Calculated properties

Task: estimate the MACE-MPA-0 (machine-learned potential) result for AgZn3InS5 in P1.
Answer: volume 22.2 Å³ per atom

Q: What does DD-RSH-CAM give for Al2GaN4Sc in Cm, no. 8 (under uniaxial strain of -1% in the [001] direction)?
A: The calculated smallest direct gap is 5.074 eV.

Task: estimate the PBEsol result for MgTi2Mo in P4/mmm.
Answer: energy of formation -0.02 eV per atom

Task: estimate the r2SCAN result for Li2InO2F in P-3m1.
Answer: density 4.901 g/cm³, mean distance to the nearest neighbour 2.142 Å, lattice constant a 3.124 Å, lattice constant c 7.206 Å and mean distance from the In site to its 6 nearest neighbours 2.179 Å

Task: estimate the r2SCAN result for CaHfNa2Te4 in P2/m, no. 10.
Answer: lowest optical phonon at the zone centre (negative if imaginary) 47.55 cm⁻¹

Task: estimate the r2SCAN+SOC result for Cu5Sc in F-43m, no. 216.
Answer: density of states within about 0.2 eV of the Fermi level 0.586 states/eV per atom

Q: What does LAK give for N3NbTa2 in Amm2, no. 38?
A: The density of states within about 0.2 eV of the Fermi level is 0.028 states/eV per atom.

Task: estimate the PBEsol result for AlGaNb2O8 in Cm, no. 8 (remark: doubtful).
Answer: hole mass (harmonic mean over directions) 2.657 m_e

Q: What does MN12-SX give for Ba2CaO6Se in Fm-3m, no. 225?
A: The calculated smallest direct gap is 4.643 eV.

In experiments on unstrained GaN (2H, P63mc), the band gap is 3.4 eV.
Task: estimate the GLLB-SC result for wurtzite GaN in P63mc (+1% biaxial strain in the (11-20) plane).
Answer: calculated band gap 2.99 eV

Task: estimate the OFR2 result for CsRbAuCl in F-43m.
Answer: calculated smallest direct gap 3.516 eV

Task: estimate the HSE06 result for Au2ClCsHRb3 in Pm, no. 6.
Answer: volume 40.3 Å³ per atom

Task: estimate the LDA result for NiRu2W in P4/mmm, no. 123 (lattice fixed to that of NbRu2Ni).
Answer: density of states within about 0.2 eV of the Fermi level 0.664 states/eV per atom, mean Fermi velocity 4.206 10⁵ m/s and largest spin moment on one atom 0.000 μB

Q: What does PET-OMat-S (machine-learned potential) give for Li2MgCdN2 in R3m?
A: The energy of formation is -0.34 eV per atom.

Task: estimate the HSE06 result for barium carbonate in R3m, no. 160 (biaxially strained by +1% in the (0001) plane).
Answer: strain normal to the (0001) plane -1.478 %

Q: What does HSE06 give for H2SeSr2 in I4/mmm, no. 139 (under +4.5% shear between [110] and [001])?
A: The calculated band gap is 3.13 eV.

Q: What does HSEsol give for Cd3Se4Sn in I-42m, no. 121 (remark: doubtful)?
A: The mean electron mass is 0.31 electron masses.

Task: estimate the PBEsol result for N4NbTiZr2 in Pmm2, no. 25.
Answer: resistivity at 300 K 23.8 μΩ cm

Task: estimate the PET-MAD-S 1.6 (machine-learned potential) result for Ir7Sn in Fm-3m.
Answer: shear modulus (Hill average) 158.4 GPa, Young's modulus (Hill average) 399.9 GPa, elastic constant C11 441.7 GPa, elastic constant C12 199.9 GPa, elastic constant C44 189.8 GPa and Poisson's ratio (Hill average) 0.262

Q: What does r2SCAN+rVV10 give for Br6Cs2MgSr in Fm-3m, no. 225?
A: The volume is 35.3 Å³ per atom.

Task: estimate the PBEsol result for BeHgS3Zn in Imm2, no. 44.
Answer: lowest optical phonon at the zone centre (negative if imaginary) 37.98 cm⁻¹

Q: What does HSE06 give for BrIPb in P21/m, no. 11?
A: The calculated band gap is 3.20 eV.

In experiments on Na3Sb (hexagonal, P63/mmc), the band gap is 1.1 eV (n-type photocathode).
Task: estimate the PBEsol result for cubic sodium antimonide (+1% uniaxial deformation along [001], cell otherwise fixed).
Answer: calculated smallest direct gap 0.470 eV

Q: What does PBEsol give for As2GaIn4P3 in R3m, no. 160 (under uniaxial strain of +3% in the [11-20] direction) (remark: without LO-TO splitting)?
A: The top optical phonon is 322 cm⁻¹.